DFT results

atomic Zr adsorbed on the Si-terminated surface of (021)-oriented C49 ZrSi2, surface reconstruction not considered / r2SCAN meta-GGA (remark: not checked against measurements; a lower path may exist; a lower form of the defect may exist; uses lower magnetic states in which it wasn't relaxed; another, rearranged cut of this plane is lower; this ideal face wouldn't be stable in equilibrium) / harmonic TST attempt frequency for the hop across [100]: 5.1 THz / magnitude of the imaginary frequency at the saddle point, across [100]: 1.9 THz
HfSe2/HfSe2 bilayer in AbC CbA registry with the top layer rotated in plane by 180°, with +2% biaxial strain applied, stacking notation starts at the bottom, capitals mark anions / HSE06-D3(BJ) on r²SCAN+rVV10 geometries (remark: not checked against measurements; sensitive to the layer spacing, which this method didn't relax) / ΔE vs. AbC AcB stacking: 116.68 meV per unit cell
a-InGaZnO4 obtained at a quenching rate of 3 K ps⁻¹, O atom (bonded to 1 Ga and 2 Zn; to 1 In, 1 Ga and 2 Zn without the defect; 3.30 Å from the defect) at an O vacancy (charge +2; the missing O was bonded to 2 In, 1 Ga and 1 Zn; nearest metals In at 2.3 Å, Zn at 2.4 Å, In at 2.4 Å, Ga at 2.7 Å and Zn at 3.2 Å) / HSE06 on r²SCAN geometries (remark: such values missed their lab check; a learned potential made the glass) / C_Q (e²qQ/h) of ¹⁷O: -5.39 MHz
amorphous SiO2 film surface with an areal OH density of 4.1/nm², reaction O-H* + HfCl4 → O-HfCl3* + HCl at a full inhibitor layer of butyltrihydroxysilane (bound by Si(nBu)(OH)3 + H* → SiC4H11O2* + H2O; 2.8 per nm²), less one molecule per cell,, 1.45 nm² supercell, gas pressure 10 Pa / transition-state theory on ωB97M-V//r²SCAN+rVV10 (remark: not checked against measurements; one patch of a glass that a learned potential made; the slab has a lower form; the top may be a constrained point on the way into the layer; with estimated vibrations) / log10 of the net rate per site in s⁻¹ at 150 °C, ignoring competing reactions: 4.1 / log10 of the net rate per site in s⁻¹ at 250 °C, ignoring competing reactions: 4.1 / log10 of the net rate per site in s⁻¹ at 350 °C, ignoring competing reactions: 4.1
otherwise H-covered 4H-SiC(000-1), reaction SiH3* + H* → SiH2* + H2(g) (elimination from an adsorbed fragment; the group's H leaves with the other site's H) at two neighbouring top atoms (C-SiH3 and C-H), 0.98 nm² cell / transition-state theory on HSE06-D3(BJ)//r²SCAN+rVV10 (remark: not checked against measurements) / log10 of the first-order rate constant for barrier crossing in 1/s at 1100 °C: -0.3 / log10 of the first-order rate constant for barrier crossing in 1/s at 1350 °C: 1.8 / log10 of the first-order rate constant for barrier crossing in 1/s at 1600 °C: 3.3
pristine W(110), surface W atom (bonded to H and 10 W, and to 2 C of the adsorbate; 0.1 Å above the adsorbate-free surface's top heavy atom) beside reacted acetic acid (split into C2H4O (on W) and O (on W)), at a coverage of 0.88/nm² / PBEsol ΔSCF on r²SCAN+rVV10 geometries (remark: its lab check passed, but had no case like this; other products may be lower) / binding energy Eb of the tungsten 4f7/2 level with respect to the Fermi energy after calibration to one experimental line: 31.27 eV / tungsten 4f7/2 core-electron binding energy shift (ΔCEBE) from the same level in the substrate: -0.12 eV
gaseous RhI2, name: rhodium diiodide / PBE0-D3(BJ)//ωB97X-D3(BJ) (remark: not checked against measurements; a ground state's spin is unsure; probably a little low, as the bonds to iodine come out too short) / vertical first electron affinity: 3.31 eV
PF2O(ads) → PF2(ads) + O(ads) on the Mo(110) surface / harmonic transition-state theory on optB88-vdW//rev-vdW-DF2 (remark: the same calculation in rev-vdW-DF2 missed its lab check on barriers) / lg(k_fwd/s⁻¹) at 200 °C: 7.6 / lg(k_fwd/s⁻¹) at 300 °C: 8.6 / lg(k_fwd/s⁻¹) at 400 °C: 9.3 / base-10 logarithm of the per-site reverse rate constant in s⁻¹ at 300 °C and unit coverages: 0.8
fluorite CoSi2 Σ11 (113)[1-10] symmetric tilt boundary with Mg replacing Si, with 1.07 solute atoms per square nanometre / PBEsol + Landauer transport (remark: the same calculation in r2SCAN missed its lab check on pure metals' clean boundaries; may not be converged) / solute-induced increase in specific grain boundary resistance: -0.31 fΩ m² / RA: 1.57 fΩ m² / ⟨R⟩, average electron reflection probability: 56.0 % / Landauer conductance per unit area: 0.3571 ×10¹⁵ S/m²
amorphous Si3N4 with 4.3 NH2 and 4.3 NH per nm², reaction RuO4 → RuO4* (in which the surface's Si-N bond parts) at a full inhibitor layer of trichloro(propyl)silane (bound by Si(nPr)Cl3 + H* → SiC3H7Cl2* + HCl; 2.6 per nm²), less one molecule per cell,, 1.16 nm² cell, gas at 10 Pa / transition-state theory on optB88-vdW//r²SCAN+rVV10 (remark: not checked against measurements; a structure isn't fully relaxed; from a constrained structure, not a true saddle; its edge-sharing tetrahedra may be unusually reactive; its electronic state is in doubt; one patch of a glass that a learned potential made; the final products' energy is unknown; the slab has a lower form; with estimated vibrations) / log10 of the net rate per site in s⁻¹ at 150 °C, ignoring competing reactions: -35.7 / log10 of the net rate per site in s⁻¹ at 250 °C, ignoring competing reactions: -28.8 / log10 of the net rate per site in s⁻¹ at 350 °C, ignoring competing reactions: -24.0
the reaction Al(N(CH3)2)2* → Al(N(CH3)2)* + N(CH3)2* on Al/Co-terminated CoAl(110) / harmonic transition-state theory on rev-vdW-DF2 (remark: this method missed its lab check on barriers) / lg(k_fwd/s⁻¹) at 200 °C: 7.5 / lg(k_fwd/s⁻¹) at 300 °C: 8.6 / lg(k_fwd/s⁻¹) at 400 °C: 9.3 / base-10 logarithm of the per-site reverse rate constant in s⁻¹ at 300 °C and unit coverages: 8.2
Ru(0001), with a full layer of H in fcc hollows, C atom (bonded to 3 H and N; one of 2 alike) of intact adsorbed 1,3-dimethylimidazol-2-ylidene, coverage 0.99 per nm² / RPBE ΔSCF on r²SCAN+rVV10 geometries (remark: not checked against measurements; at best metastable, as a reacted form is lower; the hole is probably overscreened in this small cell) / core-level C 1s binding-energy shift (relative to C bonded to 3 H and N in gaseous IMe, after adding the adsorbate-free surface's work function): -0.63 eV
2L α-In2Se3 (AcBbA/BcCaB, tetrahedral sides inward), sites labeled bottom to top, uppercase for anions, external vertical field D/ε0, upward taken as positive, frozen geometry, potential in the vacuum above minus that below, external linear potential removed / DFT-LDA (remark: not checked against measurements) / ΔV at D/ε0 = 2 V/nm: 3400.0 mV
wurtzite AlN alloyed with Mg and V at 4.17% and 2.08% of the cation sites, respectively, stress-free, Al45Mg2VN48 SQS supercell, one configuration / DFT-LDA (remark: the same calculation in HSE06 missed its lab check) / computed energy gap (counting any defect levels): 1.57 eV
Cu (space group Fm-3m), Sc on Cu's site at the top of the slip by 1/6[11-2] on (111) / RPBE on r²SCAN geometries (remark: not checked against measurements) / ΔE_seg (site adjacent to the fault plane, nearest position, negative = segregation favored): -0.102 eV
amorphous oxide with a metal composition of In:Ga:Zn = 2:2:1, Ga atom (bonded to 5 O; to 6 O without the defect; 2.45 Å from the defect) at interstitial H (charge +1; as a hydroxyl; nearest metals Ga at 2.5 Å, Ga at 2.5 Å, In at 2.6 Å, Ga at 2.7 Å and In at 3.1 Å) / r2SCAN meta-GGA (remark: not checked against measurements; a learned potential made the glass; without the cell's charged background, about 0.2 eV higher per unit of positive charge; with the core hole its sign may differ) / Ga 1s XPS binding energy shift (initial-state approximation) referenced to the mean of all Ga sites in the defect-free film: 0.00 eV / initial-state Ga 1s core-level binding energy shift relative to the same atom in the defect-free structure: -0.19 eV
nitrogen incorporated in place of oxygen in an amorphous In-Ga-O network (In-to-Ga ratio of 3 to 1), 4-fold O site, pre-defect distances 1.84/1.98 Å to Ga and 2.24/2.43 Å to In / HISS (remark: a learned potential made the glass; not checked against measurements, and a related check on crystals missed; a single hole may be bound too weakly; one site in one model) / effective two-electron correlation energy (U_eff): -0.31 eV
hydrogen atom adsorbed on the Al termination of RuAl(100), 1.4 H/nm², most stable site / BEEF-vdW on rescaled rev-vdW-DF2 geometries (remark: the same calculation in rev-vdW-DF2 missed its lab check on pure metals) / dissociative adsorption energy of gaseous H2 per H atom (negative for exothermic adsorption): -0.23 eV
Pt(111) with 0.9 Cl/nm² on the terrace, etch step *PtCl2 + *Cl → PtCl3(g) (the Pt is an adatom, and takes Cl from the terrace), 1.07 nm² slab cell / r²SCAN+rVV10 (remark: its electronic state is in doubt; the open-shell product is less sure) / ZPVE correction to the reaction energy to the isolated products: -0.03 eV
antipolar orthorhombic (Pbca) ZrO2 with Y on 6.25% of the cation sites and compensating vacancies on 1.56% of the O sites, clamped to the polar phase's (111) plane at +3% biaxial strain, in its own lowest orientation, one quasi-random Zr30Y2O63 cell / r²SCAN+rVV10 (remark: not checked against measurements) / energy with respect to the monoclinic-phase film: 35.0 meV per formula unit
amorphous oxide with a metal composition of In:Ga:Zn = 2:1:1, O atom (bonded to 2 In, 1 Ga and 1 Zn; 3.13 Å from the defect) at an O vacancy holding two H (charge 0; as two H on metals; the missing O was bonded to 1 In, 1 Ga and 2 Zn; nearest metals In at 1.9 Å, Ga at 2.0 Å, Zn at 2.1 Å, Zn at 2.2 Å and Zn at 3.6 Å) / r2SCAN meta-GGA (remark: such values missed their lab check; a learned potential made the glass) / C_Q (e²qQ/h) of ¹⁷O: -1.31 MHz / EFG tensor asymmetry: 0.88
a-Ga-Zn-O (cation ratio Ga:Zn = 2:1), O atom (bonded to 1 Ga and 2 Zn; 3.07 Å from the defect) at an O vacancy (charge 0; the missing O was bonded to 2 Ga and 1 Zn; nearest metals Ga at 1.5 Å, Ga at 1.7 Å, Zn at 2.2 Å, Ga at 3.2 Å and Ga at 3.3 Å) / HSE06 on r²SCAN geometries (remark: such values missed their lab check; a learned potential made the glass) / C_Q (e²qQ/h) of ¹⁷O: 5.30 MHz
silicon (100)-(2×1) with a single bromine on each dimer atom, etch step (*Si)2SiBr2 → the surface without it + SiBr2(g) (SiBr2 leaving; once the site has reacted with 1 HBr), 1.18 nm² slab cell / HSE06-D3(BJ)//r²SCAN+rVV10 (remark: r2SCAN+rVV10 missed its lab check on desorption; includes the strain of a crowded layer) / ΔE_rxn including desorption of the products: 2.72 eV / desorption energy of the volatile product: 0.85 eV
vacancy of Pb paired with a vacancy of O at the 180° domain wall on (100) in tetragonal PbTiO3, with a and b clamped to SrTiO3, charge 0, defect at (0, 0, 0) and (-0.5, -0.5, 0) of the non-polar parent's cell, one defect per 65 Å² of wall / HSE06 on r²SCAN+rVV10 geometries (remark: not checked against measurements; the defect partly reverses its neighbours) / defect binding energy at the domain wall, where positive values favour binding: 0.497 eV / defect energy offset between the two domains, magnitude: 0.002 eV
aqueous-phase conversion of [NbOF4(H2O)]⁻ to [NbOF4(OH)]²⁻ with release of H⁺ / r²SCAN-D4/SMD//B3LYP-D4 with no outer waters and a literature proton hydration energy (remark: the same calculation in ωB97M-V/SMD missed its lab check; the method's mean absolute error on like measurements is 4.0 log units) / acid ionization constant (pK_a) at 25 °C: 10.6
cubic diamond (C), interstitial F, charge state q = 0, spin S = 1/2, defect density 1×10²⁰ cm⁻³ / PBEsol (partly with r²SCAN force constants) + T-matrix and Boltzmann transport (remark: the same calculation in r2SCAN missed its lab check; leaves out scattering by the defect's spin or reorientation; from a small supercell, whose images affect the defect strongly; rough, as an atom is too loosely held to be harmonic) / κL (300 K, boundary MFP 20 nm): 67.8 W/m·K / κL (300 K, boundary MFP 100 nm): 205 W/m·K / κL (300 K, boundary MFP 1000 nm): 485 W/m·K
a-Ga2O3, O atom (bonded to 3 Ga; 2.94 Å from the defect) at an O vacancy holding two H (charge +2; as one H on metal and a hydroxyl; the missing O was bonded to 3 Ga; nearest metals Ga at 1.8 Å, Ga at 1.9 Å, Ga at 2.2 Å, Ga at 2.8 Å and Ga at 2.9 Å) / HSE06 on r²SCAN geometries (remark: such values missed their lab check; a learned potential made the glass) / C_Q (e²qQ/h) of ¹⁷O: 6.38 MHz
adsorbed CH3CO on Al/Rh-terminated RhAl(110) / RPBE//rev-vdW-DF2 (remark: the same calculation in rev-vdW-DF2 missed its lab check) / formation energy relative to CH4(g), H2O(g) and H2(g): 2.39 eV
gas-phase dissociative electron attachment e⁻ + AlCl2(NHtBu) → AlCl(NHtBu) + Cl⁻ / B2GP-PLYP-D3(BJ)//ωB97X-D3(BJ) (remark: not checked against measurements) / thermochemical threshold Eth(0 K): 1.50 eV
aqueous cleavage of the Hf-N bond of Hf(NH2)3-NHHf(NH2)3 (a cluster model of a nitrogen-rich nitride of Hf) by HF, 3 extra explicit H2O, [etchant] = 1 M, incoming ligand coordinates to the metal first / PBE0-D3(BJ)/SMD//B3LYP-D4 (remark: this method missed its lab check; the metal has fewer neighbors than in many solids, so may react far more easily than its film; the metal may hold too few waters; ωB97M-V's barriers on metals are below measured ones; forms with a further bridge, which can be much lower, were left out) / Gibbs free energy barrier at 25 °C (largest rise from the reactants or any preceding minimum, including off-path minima): 43.6 kJ/mol / log10(k_Eyring/s⁻¹) per bond at 25 °C with 1 mol/L etchant: 5.2
the gas-phase ion-pair formation e⁻ + GeH3(vinyl) → GeH3⁻ + C2H3⁺ + e⁻ / ωB97M-V//ωB97X-D3(BJ) (remark: not checked against measurements) / thermochemical threshold Eth(0 K): 10.45 eV
bilayer of WSSe (S-W-Se from the bottom) on MoSe2 midway between AbA BcB and AbA CaC stacking, sites labeled bottom to top, uppercase for anions and lowercase for cations, strained to the same lattice parameter / optB86b-vdW (remark: not checked against measurements; sensitive to the choice of valence shells) / stacking energy relative to AbA BcB: 19.01 meV per unit cell / perpendicular distance between facing atomic planes of neighbouring layers: 3.219 angstrom